Simulation summary

| Crystal | Symmetry | Theory | Bulk modulus [GPa] |
|---|---|---|---|
| tetragonal MgHg₂ZnTe₄ | I4̄2m, no. 121 | r2SCAN+rVV10 | 44 |
| hexagonal NbBeB | P6₃/mmc, no. 194 | r2SCAN | 235 |